Computed values

DD-PBE0 run on Cl_O defect in amorphous Ga2O3, in place of an O atom that had three Ga neighbors at 1.86, 1.86 and 1.89 Å, Fermi level at the bottom of the conduction band, with 1/2 Cl2 and 1/2 O2 as references (remark: a learned potential made the glass; not checked against measurements; one site in one model; may include the glass's own relaxation; includes a lasting rearrangement of the glass) finished: charged-state formation energy (q = +1) = 4.24 eV, charged-state formation energy (q = -1) = 3.24 eV
transition-state theory on r²SCAN+rVV10 run on clean Mo(110), reaction [O]* + MoO2Cl2 → Cl* + [O]MoO2Cl* at a full inhibitor layer of pivalic acid (bound by tBuCOOH → C5H9O* + O* + ½ H2; 2.6 per nm²), surface cell area 1.54 nm², p = 10 Pa (remark: not checked against measurements; from a constrained structure, not a true saddle; the product can fall back, so it assumes a further step that takes 1 s; the top may be a constrained point on the way into the layer; with estimated vibrations) finished: log10 of the net rate per site in s⁻¹ at 250 °C, ignoring competing reactions = -1.7, log10 of the net rate per site in s⁻¹ at 400 °C, ignoring competing reactions = -4.5, log10 of the net rate per site in s⁻¹ at 550 °C, ignoring competing reactions = -6.3
transition-state theory on r²SCAN+rVV10 run on methylated a-SiO2 representing SiOCH, with surface densities of 2.8 nm⁻² for Si-CH3 and 1.4 nm⁻² for OH, reaction O-H* + MoO2Br2 → O-MoOBr2(OH)*, surface cell area 1.45 nm², p = 10 Pa (remark: this method missed its lab check on sticking probabilities; one patch of a glass that a learned potential made; the product can fall back, so it assumes a further step that takes 1 s; the slab may have a lower form; with estimated vibrations) finished: log10 of the net rate per site in s⁻¹ at 150 °C, ignoring competing reactions = -7.9, log10 of the net rate per site in s⁻¹ at 250 °C, ignoring competing reactions = -9.1, log10 of the net rate per site in s⁻¹ at 350 °C, ignoring competing reactions = -10.0, log10 of the net rate per site in s⁻¹ at 450 °C, ignoring competing reactions = -10.6
r²SCAN-D4//ωB97X-D3(BJ) run on dissociative electron capture by gaseous POCl to give PCl⁻ and atomic oxygen (remark: not checked against measurements) finished: thermochemical onset at 0 K = 5.37 eV
detailed balance with unit sticking on optB88-vdW//rev-vdW-DF2 run on adsorbed HCl on Al-terminated θ-CuAl2(001) (remark: the same calculation in rev-vdW-DF2 missed its lab check on binding energies; some starts fell apart, so it may be short-lived) finished: log₁₀ of the desorption rate coefficient in s⁻¹ at 200 °C = 11.7, log₁₀ of the desorption rate coefficient in s⁻¹ at 300 °C = 12.0, log₁₀ of the desorption rate coefficient in s⁻¹ at 400 °C = 12.3
ωB97M-V/SMD//B3LYP-D4 run on first transition state in the aqueous cleavage of the Si-O bond of Si(OSi(OH)3)2F-OSi(OH)3 (a cluster model of SiO2) by F⁻, 3 further explicit waters, etchant at 1 mol/L, associative path; at this point: Si-F forms finished: Wiberg index of the scissile Si–O bond to the leaving group = 0.70, IAO partial charge of the central Si = 1.97 e, q_IAO(leaving O) = -1.01 e, Wiberg bond order of the Si–F bond being formed = 0.26
r²SCAN run on cubic BAs (F-43m), interstitial Li finished: Bader charge of the Li atom in charge state +1 = 0.84 e
r²SCAN-D4//ωB97X-D3(BJ) run on gaseous MoH2Cl2⁺, quartet, rearranged, cation of: dichlorodihydridomolybdenum (remark: a ground state's spin is unsure) finished: change in electronic energy from quartet to doublet = -0.07 eV